Computed values

When ZnH2 (zinc hydride) (space group No. 64) is calculated with HSE06+D3 (remark: relaxed again to an a axis 28% shorter than its try's, with a line 98% as strong at 473 cm⁻¹), the frequency of the strongest infrared line in HSE06 is 454 cm⁻¹.